Simulation summary

Calculations on a Ga atom (bonded to 4 O at 1.83 to 1.88 Å) (the higher in coupling of 2 such) in amorphous In-Ga-Zn oxide (In:Ga:Zn = 1:2:1) (defect-free, quenched sample 2) with r²SCAN (remark: such values missed their lab check; a learned potential made the glass) yield a nuclear quadrupole coupling constant C_Q of ⁷¹Ga of 11.5 MHz and an EFG asymmetry parameter η of 0.86. Calculations on a Ga atom (bonded to 4 O; 3.24 Å from the defect) at an O vacancy holding one H (charge -1; as H on metal; the missing O was bonded to 1 In, 1 Ga and 1 Zn; nearest metals Zn at 1.5 Å, Ga at 1.6 Å, In at 2.4 Å, Ga at 3.1 Å and Zn at 3.3 Å) in a-In–Ga–Zn–O with cation ratio In:Ga:Zn = 1:3:2 with LAK on r2SCAN geometries (remark: such values missed their lab check; a learned potential made the glass; the structure isn't a minimum in HSE06; metals trap two of the electrons, and in HSE06 such forms are almost never as stable as charge +1) yield a nuclear quadrupole coupling constant C_Q of ⁷¹Ga of -19.8 MHz. With r²SCAN, we obtain for a Ga atom (bonded to 4 O; 3.47 Å from the defect) at an O vacancy holding one H (charge -1; as H on metal; the missing O was bonded to 2 In and 1 Ga; nearest metals Ga at 1.5 Å, In at 1.8 Å, In at 2.3 Å, Zn at 3.1 Å and Zn at 3.2 Å) in InGaZnO₄ quenched into the amorphous state at 3 K ps⁻¹ (remark: such values missed their lab check; a learned potential made the glass; it may ionize in a larger cell; metals trap two of the electrons, and in HSE06 such forms are almost never as stable as charge +1) a nuclear quadrupole coupling constant C_Q of ⁷¹Ga of 3.7 MHz and an EFG asymmetry parameter η of 0.76. Calculations on a Ga atom (bonded to 4 O; 3.23 Å from the defect) at interstitial H (charge -1; as H on metal; nearest metals Ga at 1.6 Å, Ga at 2.2 Å, Ga at 3.2 Å, Ga at 3.3 Å and In at 3.4 Å) in a-In–Ga–Zn–O with cation ratio In:Ga:Zn = 1:4:1 with HSE06 on r2SCAN geometries (remark: such values missed their lab check; a learned potential made the glass; usually not the lowest form at this charge; includes a lasting rearrangement of the glass) yield a nuclear quadrupole coupling constant C_Q of ⁷¹Ga of 19.7 MHz. Calculations on a Ga atom (bonded to 4 O at 1.84 to 1.87 Å) (the higher in coupling of 2 such) in a-In–Ga–Zn–O with cation ratio In:Ga:Zn = 2:2:1 (defect-free, quenched sample 8) with r2SCAN with semicore states (remark: such values missed their lab check; a learned potential made the glass; the sign means little, as η is near 1) yield a nuclear quadrupole coupling constant C_Q of ⁷¹Ga of 13.6 MHz. Calculations on a Ga atom (bonded to 5 O; 3.55 Å from the defect) at interstitial H (charge -1; as a hydroxyl; nearest metals Ga at 2.6 Å, Zn at 2.7 Å, Ga at 3.1 Å, Ga at 3.2 Å and Ga at 3.3 Å) in a-GaZnO (Ga:Zn = 5:1) with LAK on r2SCAN geometries (remark: such values missed their lab check; a learned potential made the glass; metals trap two of the electrons, and in HSE06 such forms are almost never as stable as charge +1; includes a lasting rearrangement of the glass) yield a nuclear quadrupole coupling constant C_Q of ⁷¹Ga of -14.1 MHz. With r²SCAN, we obtain for a Ga atom (bonded to 4 O at 1.83 to 1.85 Å) in a-GaZnO (Ga:Zn = 2:1) (defect-free, quenched sample 2) (remark: such values missed their lab check; a learned potential made the glass) a nuclear quadrupole coupling constant C_Q of ⁷¹Ga of 9.4 MHz and an EFG asymmetry parameter η of 0.80. With HSE06 on r2SCAN geometries, we obtain for a Ga atom (bonded to 4 O at 1.83 to 1.90 Å) (the higher in coupling of 2 such) in a-In–Ga–Zn–O with cation ratio In:Ga:Zn = 4:2:3 (defect-free, quenched sample 3) (remark: such values missed their lab check; a learned potential made the glass; the sign means little, as η is near 1) a nuclear quadrupole coupling constant C_Q of ⁷¹Ga of 17.7 MHz. With LAK on r2SCAN geometries, we obtain for a Ga atom (bonded to 4 O at 1.81 to 1.90 Å) in a-In–Ga–Zn–O with cation ratio In:Ga:Zn = 1:1:2 (defect-free, quenched sample 6) (remark: such values missed their lab check; a learned potential made the glass) a nuclear quadrupole coupling constant C_Q of ⁷¹Ga of -12.8 MHz. With HSE06 on r2SCAN geometries, we obtain for a Ga atom (bonded to 4 O; 3.50 Å from the defect) at interstitial H (charge -1; as H on metal; nearest metals Ga at 1.5 Å, Ga at 2.9 Å, Ga at 2.9 Å, Ga at 3.0 Å and Ga at 3.3 Å) in amorphous Ga2O3 (remark: such values missed their lab check; a learned potential made the glass; usually not the lowest form at this charge; the sign means little, as η is near 1) a nuclear quadrupole coupling constant C_Q of ⁷¹Ga of 13.6 MHz. With HSE06 on r2SCAN geometries, we obtain for a Ga atom (bonded to 4 O; 3.27 Å from the defect) at an O vacancy holding two H (charge +2; as one H on metal and a hydroxyl; the missing O was bonded to 1 Ga and 2 Zn; nearest metals Ga at 1.8 Å, Zn at 1.9 Å, Zn at 2.9 Å, Ga at 3.3 Å and Zn at 3.4 Å) in amorphous In-Ga-Zn oxide (In:Ga:Zn = 1:1:4) (remark: such values missed their lab check; a learned potential made the glass) a nuclear quadrupole coupling constant C_Q of ⁷¹Ga of -8.9 MHz. With r2SCAN with semicore states, we obtain for a Ga atom (bonded to 4 O at 1.78 to 1.91 Å) in a-InGaO (In:Ga = 3:1) (defect-free, quenched sample 2) (remark: such values missed their lab check; a learned potential made the glass) a nuclear quadrupole coupling constant C_Q of ⁷¹Ga of -20.5 MHz. With r²SCAN, we obtain for a Ga atom (bonded to 6 O at 1.87 to 2.24 Å) in a-In–Ga–Zn–O with cation ratio In:Ga:Zn = 2:1:1 (defect-free, quenched sample 1) (remark: such values missed their lab check; a learned potential made the glass) a nuclear quadrupole coupling constant C_Q of ⁷¹Ga of 8.1 MHz and an EFG asymmetry parameter η of 0.65.